Calculated properties

According to r²SCAN+rVV10, CF3C2H4SH adsorbed on amorphous HfO2 with 6.7 OH per nm² (1.19 nm² cell) (remark: one patch of a glass that a learned potential made) has a shortest distance from the molecule's S to the surface's Hf of 2.83 Å, a shortest distance from the molecule's F to the surface's Hf of 2.64 Å, a shortest distance from the molecule's H to the surface's O of 1.94 Å and a Q_Bader(adsorbate) of -0.01 e.